Computed values

compound  space group  case  functional  remark  highest optical phonon frequency at Γ [cm^-1]
B2 cobalt aluminide  -  +0.75% [001] uniaxial strain  PET-MAD-S 1.6 (machine-learned potential)  without LO-TO splitting  352
Nb2TaCN2  I4mm, tetragonal  -  SevenNet-l3i5 (machine-learned potential)  without LO-TO splitting  570
TiTaC2  P4/mmm, tetragonal  -  DFT-PBE  without LO-TO splitting  623
NbMoN2  R-3m  -  PET-MAD-S 1.6 (machine-learned potential)  doubtful: it relaxed to a cell whose proportions differ from the given one's by over 8%; without LO-TO splitting  496